K3Au3P2 (space group R-3m) by GAM → hole mass (harmonic mean over directions) 0.733 m_e
In4BAs2PSb2 (space group Cm) by HSEsol → hole mass (harmonic mean over directions) 0.092 m_e, energy of mixing from In4BAs3Sb2 and In4BP3Sb2 in the Cm structure 4.582 meV/atom
monoclinic ordered In$_{0.5}$Ga$_{0.5}$Br$_{3}$ (space group C2, #5) by mTASK → hole mass (harmonic mean over directions) 1.774 m_e
Ca5MgTe6 (space group P31m) by DFT-PBEsol → hole mass (harmonic mean over directions) 0.323 m_e, shear modulus (Hill average) 7.68 GPa, Young's modulus (Hill average) 21.32 GPa, highest zone-centre vibration of the computed cell 209.6 cm⁻¹, Poisson's ratio (Hill average) 0.388
triclinic InPS$_{2}$Se$_{2}$ (space group P1, #1) by DFT (LDA) (remark: doubtful) → hole mass (harmonic mean over directions) 0.716 m_e
ZnCd4In2S8 (space group I-4m2) by DFT-PBEsol → hole mass (harmonic mean over directions) 0.402 m_e, shear modulus (Hill average) 18.72 GPa, Young's modulus (Hill average) 49.65 GPa, elastic constant C11 74.51 GPa, elastic constant C12 24.34 GPa, elastic constant C13 41.68 GPa
InGa2AlO6 (space group R-3) by DFT-PBEsol → hole mass (harmonic mean over directions) 1.883 m_e, shear modulus (Hill average) 92.22 GPa, Young's modulus (Hill average) 235.7 GPa, elastic constant C11 376.4 GPa, elastic constant C12 149.8 GPa
Cd2Hg2S3Te (space group Pc) by PBEsol+D3(BJ) → hole mass (harmonic mean over directions) 0.136 m_e, energy of mixing from Hg4S3Te and Cd4S3Te in the Pmn21 structure 3.944 meV/atom
tetragonal Fr$_{2}$RbBiH$_{5}$F (space group I4mm, #107) by N12 → hole mass (harmonic mean over directions) 1.617 m_e
rhombohedral Ba$_{2}$TeI$_{2}$ (space group R$\bar{3}$m, #166) by AK13 → hole mass (harmonic mean over directions) 1.442 m_e
monoclinic Sn$_{3}$PbF$_{4}$Br$_{4}$ (space group Cm, #8) by SOGGA (remark: doubtful) → hole mass (harmonic mean over directions) 0.473 m_e
tetragonal GaAl$_{6}$P$_{7}$ (space group I$\bar{4}$m2, #119) by DFT-PBEsol → hole mass (harmonic mean over directions) 0.331 m_e, shear modulus (Hill average) 46.64 GPa, Young's modulus (Hill average) 118.6 GPa, elastic constant C11 158.3 GPa, elastic constant C12 36.58 GPa
Ag2CdGeS3Se (space group Cm) by DFT-PBEsol (remark: doubtful: the gap is so narrow that the bands may be inverted) → hole mass (harmonic mean over directions) 0.163 m_e
rhombohedral Ag$_{3}$NbS$_{3}$Se (space group R3m, #160) by DFT (r2SCAN) → hole mass (harmonic mean over directions) 0.744 m_e
RbCd4P2As (space group P4/mmm) by DFT-PBEsol (remark: doubtful: the gap is so narrow that the bands may be inverted) → hole mass (harmonic mean over directions) 0.090 m_e
rhombohedral MgSc$_{2}$Te$_{4}$ (space group R$\bar{3}$m, #166) by rVV10 → hole mass (harmonic mean over directions) 0.583 m_e, shear modulus (Hill average) 20.11 GPa, Young's modulus (Hill average) 50.44 GPa, elastic constant C11 75.23 GPa, elastic constant C12 20.67 GPa
Pb2ZnSn3Se6 (space group C2/m) by DFT-PBEsol → hole mass (harmonic mean over directions) 0.260 m_e
orthorhombic ordered Hg$_{0.5}$Zn$_{0.5}$Se (space group Pmn2$_{1}$, #31) by DFT (r2SCAN) (remark: doubtful) → hole mass (harmonic mean over directions) 0.119 m_e
cubic CsKTe (space group F$\bar{4}$3m, #216) by PBEsol+D3 (remark: doubtful) → hole mass (harmonic mean over directions) 2.593 m_e
cubic Sr$_{2}$AlVO$_{6}$ (space group Fm$\bar{3}$m, #225) by DFT (r2SCAN) (remark: doubtful) → hole mass (harmonic mean over directions) 1.087 m_e
CsNaS (space group P-6m2) by vdW-DF-cx → hole mass (harmonic mean over directions) 0.760 m_e
orthorhombic ordered Cs$_{0.25}$Rb$_{0.75}$Sr$_{0.5}$Ca$_{0.5}$As (space group Fmm2, #42) by rev-vdW-DF2 → hole mass (harmonic mean over directions) 0.878 m_e, energy of mixing from Rb2SrCaAs2 and Cs2SrCaAs2 in the P-4m2 structure 1.781 meV/atom
tetragonal Cs$_{2}$SeF$_{2}$Cl$_{4}$ (space group I4/mmm, #139) by DFT-PBEsol → hole mass (harmonic mean over directions) 1.823 m_e
rhombohedral NaInS$_{2}$ (space group R3m, #160) by MS2 → hole mass (harmonic mean over directions) 0.780 m_e